Simulation summary

r²SCAN run on NbAl3 (I4/mmm), He trapped at a vacancy of Al, the lowest of the inequivalent Al sites, He next to 4 Nb and 8 Al finished: He vibrational energy ħω (lowest of three modes, frozen host lattice) = 40 meV, He vibrational energy ħω (middle of three modes, frozen host lattice) = 40 meV, energy of the highest of the three local vibrational modes of He in a frozen host lattice = 50 meV
r²SCAN run on TiSi (Pnma), He diffusing interstitially, at the highest saddle for diffusion in three dimensions, He next to 1 Ti and 1 Si finished: lower vibrational energy ħω of He perpendicular to the migration path (host atoms fixed) = 84 meV, higher vibrational energy ħω of He perpendicular to the migration path (host atoms fixed) = 146 meV
r²SCAN run on TaC (Fm-3m), He interstitial, most stable site, He next to 4 C and 4 Ta finished: He vibrational energy ħω (lowest of three modes, frozen host lattice) = 90 meV, He vibrational energy ħω (middle of three modes, frozen host lattice) = 90 meV, energy of the highest of the three local vibrational modes of He in a frozen host lattice = 90 meV